compound & symmetry & case & method & remark & result \\
\hline
HfVS2Se2 & P2/m & - & rVV10 & - & density of states within about 0.4 eV of the Fermi level 0.542 states/eV per atom; spin polarisation near the Fermi level 72.11 %; highest zone-centre vibration of the computed cell 296.3 cm⁻¹; largest spin moment on one atom 1.152 μB \\
FeAlO4 & P21/c & - & GGA-PBEsol & not the ground state & density of states within about 0.4 eV of the Fermi level 0.324 states/eV per atom; spin polarisation near the Fermi level -14.27 %; shear modulus (Hill average) 115.8 GPa; Young's modulus (Hill average) 296.3 GPa; largest spin moment on one atom 2.011 μB; Poisson's ratio (Hill average) 0.279 \\
ScNiAl2 & P4/mmm & - & WC & - & density of states within about 0.4 eV of the Fermi level 0.681 states/eV per atom \\
Co2Al2Ge & C2/m & - & r²SCAN & - & density of states within about 0.4 eV of the Fermi level 0.591 states/eV per atom; highest zone-centre vibration of the computed cell 390.1 cm⁻¹ \\
RhPt2Zn & C2/m & - & BLYP & - & density of states within about 0.4 eV of the Fermi level 0.875 states/eV per atom \\
MoW2B6 & R-3m & - & r²SCAN & - & density of states within about 0.4 eV of the Fermi level 0.417 states/eV per atom \\
MgIn2Sc3Cu6 & Immm & - & optB88-vdW & - & density of states within about 0.4 eV of the Fermi level 0.488 states/eV per atom \\
Ni3PdIn4 & Im-3m & - & HSE06 & - & density of states within about 0.4 eV of the Fermi level 0.342 states/eV per atom \\
TiWMo2Si8 & Pmmm & - & r2SCAN+SOC & - & density of states within about 0.4 eV of the Fermi level 0.230 states/eV per atom \\
TaNbSe & P4/nmm & - & HSE06+D3(BJ) & - & density of states within about 0.4 eV of the Fermi level 0.365 states/eV per atom; highest zone-centre vibration of the computed cell 293.8 cm⁻¹; energy of mixing from Ta2Se and Nb2Se in the P4/nmm structure -45.58 meV/atom \\
Y8Ru2CoNi & P422 & - & BLYP & - & density of states within about 0.4 eV of the Fermi level 1.125 states/eV per atom; energy of mixing from Y4RuCo and Y4RuNi in the I422 structure -1.554 meV/atom \\
Sn5PbC4Ge2 & P1 & - & BEEF-vdW & - & density of states within about 0.4 eV of the Fermi level 0.122 states/eV per atom; energy of mixing from Pb3C2Ge and Sn3C2Ge in the Imm2 structure 4.417 meV/atom \\
Ru2CoPtNi2Al6 & I4mm & - & optB88-vdW & - & density of states within about 0.4 eV of the Fermi level 0.379 states/eV per atom; spin polarisation near the Fermi level -0.18 %; largest spin moment on one atom 0.459 μB \\
AgNi2Au2Sn & Imm2 & - & WC & - & density of states within about 0.4 eV of the Fermi level 0.783 states/eV per atom \\
In4Cu4BiSb3 & P-43m & - & r2SCAN-L & doubtful & density of states within about 0.4 eV of the Fermi level 0.494 states/eV per atom \\
TaIr3Al2 & P4/mmm & - & GGA-PBEsol & - & density of states within about 0.4 eV of the Fermi level 0.294 states/eV per atom \\
Hf2SnBi3 & P-4m2 & - & HSE06 & - & density of states within about 0.4 eV of the Fermi level 0.342 states/eV per atom \\
Sr3CaBi6 & C2 & - & GGA-PBEsol & - & density of states within about 0.4 eV of the Fermi level 0.422 states/eV per atom; shear modulus (Hill average) 17.15 GPa; Young's modulus (Hill average) 44.85 GPa; highest zone-centre vibration of the computed cell 154.5 cm⁻¹; energy of mixing from Ca2Bi3 and Sr2Bi3 in the Immm structure 3.550 meV/atom; Poisson's ratio (Hill average) 0.308 \\
Y2AgHgGa4Al2 & C222 & - & GGA-PBEsol & - & density of states within about 0.4 eV of the Fermi level 0.288 states/eV per atom; shear modulus (Hill average) 44.04 GPa; Young's modulus (Hill average) 113.3 GPa; highest zone-centre vibration of the computed cell 304.0 cm⁻¹; energy of mixing from YAgGa2Al and YHgGa2Al in the I-4m2 structure -9.007 meV/atom; Poisson's ratio (Hill average) 0.286 \\
MgCd2Sc6In3 & C2/m & - & GGA-PBEsol & - & density of states within about 0.4 eV of the Fermi level 0.797 states/eV per atom; shear modulus (Hill average) 33.94 GPa; Young's modulus (Hill average) 88.06 GPa; highest zone-centre vibration of the computed cell 292.1 cm⁻¹; Poisson's ratio (Hill average) 0.297; longitudinal speed of sound in a polycrystal 4.604 km/s \\
Sc4HfZrN4 & C2/m & - & GGA-PBEsol & - & density of states within about 0.4 eV of the Fermi level 0.470 states/eV per atom; shear modulus (Hill average) 110.0 GPa; Young's modulus (Hill average) 270.1 GPa; highest zone-centre vibration of the computed cell 539.5 cm⁻¹; energy of mixing from Sc2ZrN2 and Sc2HfN2 in the Immm structure 0.030 meV/atom; Poisson's ratio (Hill average) 0.228 \\
Sc4Mo4Sn3Ge & I4mm & with the lattice vectors of Sc4Nb4Sn3Ge & GGA-PBEsol & - & density of states within about 0.4 eV of the Fermi level 0.867 states/eV per atom \\
Au3Sn6BiSb2 & C2/m & - & HISS & - & density of states within about 0.4 eV of the Fermi level 0.375 states/eV per atom \\
Zr5MoC2N4 & P-6m2 & - & GGA-PBEsol & - & density of states within about 0.4 eV of the Fermi level 0.362 states/eV per atom; shear modulus (Hill average) 132.2 GPa; Young's modulus (Hill average) 338.4 GPa; elastic constant C11 463.4 GPa; elastic constant C12 150.9 GPa; elastic constant C13 145.7 GPa \\
Ca4LaY3Zn4 & Cm & - & vdW-DF3-opt2 & - & density of states within about 0.4 eV of the Fermi level 0.987 states/eV per atom \\
LuScGa4S8 & C2/m & - & GGA-PBEsol & - & density of states within about 0.4 eV of the Fermi level 0.304 states/eV per atom; shear modulus (Hill average) 24.16 GPa; Young's modulus (Hill average) 65.34 GPa; Poisson's ratio (Hill average) 0.352; longitudinal speed of sound in a polycrystal 4.891 km/s; transverse speed of sound in a polycrystal 2.335 km/s \\
Ga2AlN2As & P3m1 & on the lattice of Ga2AlN2P & HSE06 & - & density of states within about 0.4 eV of the Fermi level 0.077 states/eV per atom \\
Ca2Mg3InZn4 & C222 & - & r2SCAN+rVV10 & - & density of states within about 0.4 eV of the Fermi level 0.484 states/eV per atom \\
WAlSe2S2 & Cmmm & - & r²SCAN & - & density of states within about 0.4 eV of the Fermi level 0.531 states/eV per atom; highest zone-centre vibration of the computed cell 423.1 cm⁻¹ \\
Ti2CuHg & P4/mmm & - & optB86b-vdW & - & density of states within about 0.4 eV of the Fermi level 1.194 states/eV per atom \\
Al6N3PAs2 & P31m & - & SG4 & - & density of states within about 0.4 eV of the Fermi level 0.102 states/eV per atom \\
W3Te4 & P63/m & with the lattice vectors of Nb3Te4 & GGA-PBEsol & - & density of states within about 0.4 eV of the Fermi level 0.706 states/eV per atom \\